DFT results

We ran TASK on an N vacancy near the interface of Si3N4 deposited on the polar faces of Al0.25Ga0.75N (5.8 Å into Al0.25Ga0.75N from interface 2, N-polarity (000-1) face of Al0.25Ga0.75N touching Si3N4, 2 bonds to Al and 2 to Ga) (remark: one site in one model; shallow levels aren't counted) and found that its stable charge state at the VBM of Al0.25Ga0.75N is 3 e and its equilibrium charge state with EF at the conduction band edge of Al0.25Ga0.75N is 0.00 e.